DFT results

| Compound | Symmetry | Case | Method | Remark | Result |
|---|---|---|---|---|---|
| the gas-phase dissociative ionization e⁻ + GeH3Et → GeH3 + C2H5⁺ + 2 e⁻ | - | - | r2SCAN-D4//ωB97X-D3(BJ) | not checked against measurements | thermochemical threshold at 0 K 11.16 eV |
| the reaction Ti(N(CH3)2)2Cl* + Al(CH3)3Cl* → Ti(N(CH3)2)2(CH3)Cl* + Al(CH3)2Cl* on Al-terminated Al3Ti(110) | - | - | harmonic transition-state theory on r2SCAN+rVV10//rev-vdW-DF2 | the same calculation in rev-vdW-DF2 missed its lab check on barriers; may include the slab's own magnetism | lg(k_f/s⁻¹) at 200 °C, site-normalised, unit coverages -1.5; lg(k_f/s⁻¹) at 300 °C, site-normalised, unit coverages 0.8; lg(k_f/s⁻¹) at 400 °C, site-normalised, unit coverages 2.4 |
| free pair of neutral boron and cadmium atoms | - | lowest electronic state found, relative to the separate atoms | scalar-relativistic PBE0 | not checked against measurements | interaction energy at a separation of 0.125 Å 10926.0 eV; interaction energy at a separation of 0.15 Å 7946.7 eV; interaction energy at a separation of 0.2 Å 4703.7 eV; interaction energy at a separation of 0.25 Å 2975.9 eV; interaction energy at a separation of 0.3 Å 1955.8 eV; interaction energy at a separation of 0.35 Å 1335.7 eV |
| Sr₄Ti₃O₁₀:Ca (Ruddlesden-Popper structure, 4 Ca in place of Sr per 2 f.u.) | - | lowest arrangement found, stress-free, space group Aea2, the ideal Ruddlesden-Popper cell's axes a ≤ b | r2SCAN+rVV10 | not checked against measurements; the Ruddlesden-Popper cell can't hold tilts that may lower it | unit-cell dimension a 3.884 Å; b lattice parameter 3.884 Å; c-axis length 27.114 Å; V_cell/Z 204.52 Å^3; average bond angle at the anions bridging octahedra 169.1 deg; maximum deviation of the cell angles from 90° 0.4 deg |
| clean Ru(0001) surface | - | (1-ethyl-1,4-cyclohexadiene)(ethylbenzene)ruthenium adsorbed on a full inhibitor layer of aniline (bound by aniline → C6H6N* + ½ H2; 1.9 per nm²), less one molecule per cell,, 1.57 nm² cell | transition-state theory on r2SCAN+rVV10 | not checked against measurements; with estimated vibrations | Arrhenius activation energy for molecular desorption (250 °C) 3.11 eV; log10 of the prefactor of molecular desorption in s⁻¹ at 250 °C 17.2; log10 of the rate constant for non-dissociative desorption in s⁻¹ at 150 °C -19.9; log10 of the rate constant for non-dissociative desorption in s⁻¹ at 250 °C -12.8; log10 of the rate constant for non-dissociative desorption in s⁻¹ at 350 °C -8.0 |
| surface reaction C5H4(C2H5)* → cyclo[C(CHCH₃)CHCHCHCH]* + H* on the (110) facet of Mo | - | - | harmonic transition-state theory on optB88-vdW//rev-vdW-DF2 | the same calculation in rev-vdW-DF2 missed its lab check on barriers | log10 of the forward rate constant in s⁻¹ at 200 °C 12.2; log10 of the forward rate constant in s⁻¹ at 300 °C 12.3; log10 of the forward rate constant in s⁻¹ at 400 °C 12.4; common logarithm of the rate constant of the back reaction in s⁻¹ per site, at 300 °C and unit coverages 6.5 |
| reaction SiClOH* → OH* + SiCl* on Ru/Si-terminated CsCl-type RuSi(110) | - | - | harmonic transition-state theory on rev-vdW-DF2 | this method missed its lab check on barriers | log10 of the forward rate constant in s⁻¹ at 200 °C -0.4; log10 of the forward rate constant in s⁻¹ at 300 °C 1.8; log10 of the forward rate constant in s⁻¹ at 400 °C 3.4; common logarithm of the rate constant of the back reaction in s⁻¹ per site, at 300 °C and unit coverages 8.5 |
| Si₂₂C₂₂O₃₃H₆₆ supercell representing low-k OSG (SiCOH) with one terminal methyl per Si | - | one H2 molecule, at one cell's bottleneck, centred 1.32 Å from the nearest atom of the undisturbed glass, closest contact H to H 2.02 Å | r2SCAN+rVV10 | the glass is a bond-switching model | site-to-site jump distance across the barrier 5.5 Å; largest shift in position of a glass atom from before to after the hop 1.6 Å; ΔE‡ for that one hop from the shallower to the deeper site (coarser settings) 0.28 eV; single-hop migration barrier from the deeper site (coarser settings) 0.35 eV |
| prereaction complex for gas-phase formation of Ga(NH₂NH)(CH₃)₂ and CH₄ from Ga(CH₃)₃ and N₂H₄ by protonolysis | - | singlet | PBE0-D3(BJ)//ωB97X-D3(BJ) | not checked against measurements | enthalpy relative to the separated reactants at 298 K -75.8 kJ mol⁻¹ |
| wurtzite AlN with Nd on 33.3% of the cation sites | - | stress-free, one quasi-random Al32Nd16N48 cell | DFT-LDA | the same calculation in r2SCAN+rVV10 missed its lab check | electromechanical coupling factor kt² 8.1 % |
| [Pd(OH)₅(H₂O)]⁻ dissolved in water | - | octahedral, singlet | B3LYP-D4/C-PCM with no outer waters | - | highest harmonic vibrational frequency 3777 cm^-1 |
| a-HfO₂/a-InGaZnO₄ interface with a nearby oxygen vacancy | - | 6.3 Å into the amorphous InGaZnO4 from interface 1, at a site bonded to 2 Ga + 1 In | HSE06 hybrid DFT | one site in one model; this method missed its lab check | isotropic Ga-69 hyperfine coupling constant of the atom with the largest spin density, charge state +1 1910.2 MHz |
| gas-phase abstraction Ru(PhEt)(chd) + H → Ru(cyclo[CH2CHCHCHCHCH])(PhEt) + H2 | - | PhEt: ethylbenzene, chd: 1,3-cyclohexadiene | r2SCAN-D4//ωB97X-D3(BJ) | the same calculation in ωB97M-V missed its lab check on transition metals' reaction enthalpies | enthalpy of reaction at 298 K -84.3 kJ mol⁻¹ |
| O vacancy occupied by a single H atom in amorphous In-Sn-Zn-O (In:Sn:Zn = 3:1:2) | - | mean over sites | HSE06 hybrid DFT | a learned potential made the glass; not checked against measurements; in r2SCAN it would probably ionise first at some sites | lowest E_b, metal-bound H → OH, single hop, charge +1 1.15 eV; ΔE‡ of the lowest-barrier H hop among metals, defect charge +1 1.47 eV |
| α-cristobalite SiO₂(101) surface with 4.9 single silanols/nm² | - | etch step (*O)3HfF + HF(g) + H2O(g) → (*O)2HfF2···*OH + H2O(g) (HF adding across the Hf-O back bond, with H2O as the proton's relay; Hf in place of the reacting Si atom), 1.63 nm² cell | HSE06-D3(BJ)//r2SCAN+rVV10 with a ωB97M-V cluster correction | not checked against measurements | ΔE (separated reactants → separated products) -0.98 eV; reaction energy ΔE_r (free reactants to adsorbed products, desorption excluded) -1.78 eV |
| IrO–acac bond cleavage in IrO(acac)*, leaving IrO* and acac*, on Ir(111) | - | acac: acetylacetonate | r2SCAN+rVV10//rev-vdW-DF2 | the same calculation in rev-vdW-DF2 missed its lab check; DFT didn't follow the whole path; the saddle is mainly another motion than the bond's breaking | forward activation barrier from the adsorbed reactant 0.53 eV |
| elementary step CH₃OH* → CH₃* + OH* on IrAl(110) with mixed Al/Ir termination | - | - | r2SCAN+rVV10//rev-vdW-DF2 | the same calculation in rev-vdW-DF2 missed its lab check | forward activation barrier from the adsorbed reactant 1.52 eV; E_TS − E(gas-phase reactant) 0.66 eV |
| Pca2_1 HfO₂ (011) slab in vacuum (8 cation layers) | - | polar axis c, with 1 × (Cl⁻ added on the positive face and H⁺ added on the negative face) per 37 Å² cell | LDA on r2SCAN+rVV10 geometries | not checked against measurements; sensitive to the arrangement of H | vacuum level difference between the polar faces (positive minus negative) 2.47 eV |
| added Mg atom in a-SiCN:H (H content 39 at.%) | - | charge 0, mean over cells' lowest sites | HSE06 on r2SCAN geometries | not checked against measurements; the glass is a bond-switching model | solution energy relative to a free magnesium atom -1.45 eV |
| 4-layer stack of H-MoTe2 in AbA BcB AbA BcB stacking | - | sites lettered from the bottom, anions in capitals, doped by two symmetric gates, carriers at 300 K, atoms held fixed | r2SCAN+rVV10 | not checked against measurements; rough if the carriers fill a light pocket | E_F − E_V at p = 3×10¹³ cm⁻² 0 meV; E_F − E_V at p = 1×10¹³ cm⁻² 23 meV; E_F − E_V at p = 0.3×10¹³ cm⁻² 53 meV; Fermi energy minus conduction-band-edge energy for a 2D electron concentration of 0.3×10¹³ cm⁻² -79 meV; Fermi energy minus conduction-band-edge energy for a 2D electron concentration of 1×10¹³ cm⁻² -48 meV; Fermi energy minus conduction-band-edge energy for a 2D electron concentration of 3×10¹³ cm⁻² -17 meV |
| clean Cu₂O(111) with adsorbed H₂S | - | coverage 0.81 per nm², intact | r2SCAN+rVV10 | distant slab atoms move, so it may depend on the cell's size; the surface is metastable, as it has a lower form | surface deformation energy 0.37 eV; adsorbate strain energy (distortion/interaction analysis) 0.01 eV; interaction energy (E_int) of the distorted fragments, adsorbate and surface -1.65 eV; nonlocal correlation contribution to the adsorption energy (dispersion) -0.16 eV; ΔZPE of adsorption 0.08 eV; highest normal-mode wavenumber of the adsorbate in the harmonic approximation 2595 cm^-1 |
| diamond cubic Si | - | substitutional N dopant, charge 0, spin 1/2, about C3v symmetry, nucleus: Si with 4 Si at 2.35 to 2.36 Å, 5.83 Å from the atom with the most spin, mean of 3 alike | r2SCAN on HSE06 geometries | - | N↑ − N↓ in the atom's Voronoi cell 0.018 electrons |
| 4H-SiC | No. 186 | missing Si atom, 4H polytype, charge -2, spin 1, on the quasi-cubic site of Si, about Cs symmetry, nucleus: Si with 4 C at 1.82 to 1.90 Å, 4.89 Å from the atom with the most spin, mean of 2 alike | HSE06 hybrid DFT | not fully relaxed | N↑ − N↓ in the atom's Voronoi cell 0.007 electrons; s-projected spin magnetization within the atom's PAW sphere -0.002 electrons; spin-up minus spin-down p occupation in the atom's PAW sphere -0.005 electrons; atomic d spin population ρ_d (PAW sphere) 0.008 electrons |
| ZrGe₂ | No. 63 | r2SCAN structure, axes c < a < b | LAK + Boltzmann transport with a constant mean free path | not checked against measurements | orbital MR (B ⊥ I, Bλ = 100 T nm, three-axis average) 2.6 %; orbital MR (B ⊥ I, Bλ = 1000 T nm, three-axis average) 66 %; longitudinal orbital magnetoresistance Δρ/ρ at Bℓ = 100 T nm, averaged over three axes 1.5 %; longitudinal orbital magnetoresistance Δρ/ρ at Bℓ = 1000 T nm, averaged over three axes 35 % |
| C diffusion in the Rh bulk | - | - | RPBE | the same calculation in r2SCAN missed its lab check | migration barrier of the interstitial C 1.54 eV |
| non-crystalline InGaZnO₄ formed by cooling at 3 kelvin per picosecond | - | In atom (neighbours O at 2.04, 2.16, 2.19, 2.23, 2.24 and 2.63 Å; nearest metal In at 3.22 Å; 2.28 Å from the defect) at interstitial H (charge +1; as a hydroxyl; nearest metals In at 2.3 Å, Zn at 2.4 Å, Zn at 2.4 Å, Ga at 2.7 Å and In at 2.8 Å) | r2SCAN ΔSCF | not checked against measurements; a learned potential made the glass; includes a lasting rearrangement of the glass; without the cell's charged background, about 0.2 eV higher per unit of positive charge | In 3d core-level shift (CLS) from the mean In binding energy in the pristine film -0.03 eV |
| ilmenite modification of BaCeO₃ | - | stress-free, space group R-3 | r2SCAN+rVV10 | not checked against measurements; the ilmenite-type cell's phonons weren't tested | average bond length at the Ba sites 2.693 Å; Ba-site ECoN 5.8; average bond length at the Ce sites 2.265 Å; Ce-site ECoN 6 |
| Ni2Al3 | P-3m1 | (0001) surface, outer planes as cut: Al/Ni/Al/Al at depths of 0.0/0.7/1.7/3.2 Å, axes: 4.0 × 4.0 × 4.9 Å | r2SCAN+rVV10//rev-vdW-DF2 | not checked against measurements | WF 4.41 eV |
| the gas-phase ion-pair formation e⁻ + CMe2 → CMe⁺ + CH3⁻ + e⁻ | - | - | r2SCAN-D4//ωB97X-D3(BJ) | not checked against measurements; a ground state's spin is unsure | thermochemical threshold at 0 K 12.06 eV |
| ZrO₂ (monoclinic, P21/c) with an overall La cation-site occupancy of 6.25%, a compensating O-site vacancy fraction of 1.56% and dopants filling in sequence consecutive cation planes parallel to the polar phase's ac plane | - | stress-free, Zr30La2O63 cell | GGA-PBEsol | not checked against measurements | mean high-frequency relative permittivity 5.28 |
| bare Co(0001) | - | reaction MoO2Cl2 → MoO2Cl* + Cl* at a full inhibitor layer of (dimethylamino)trimethylsilane (bound by SiMe3(NMe2) → SiC5H14N* + ½ H2; 2.0 per nm²), less one molecule per cell,, 1.47 nm² cell, gas at 10 Pa | transition-state theory on r2SCAN+rVV10 | not checked against measurements; an upper limit; with estimated vibrations | log10 of the reaction probability at 400 °C 0.0 |
| amorphous In-Ga-Zn oxide (In:Ga:Zn = 1:1:2) | - | Zn atom (bonded to 4 O; 3.94 Å from the defect) at interstitial H (charge -1; as H on metal; nearest metals In at 1.8 Å, In at 1.9 Å, Zn at 2.2 Å, Zn at 2.9 Å and Zn at 3.2 Å) | LAK on r2SCAN geometries | such values missed their lab check; a learned potential made the glass; usually not the lowest form at this charge; includes a lasting rearrangement of the glass | nuclear quadrupole coupling constant C_Q of ⁶⁷Zn 17.9 MHz |